DFT results

| Formula | Space group | Method | Computed band gap [eV] |
|---|---|---|---|
| NaO5PPu | C2/c | HSE06 | 2.8 |
| Fr3Os2O8 | R-3m | HSE06 | 0.1 |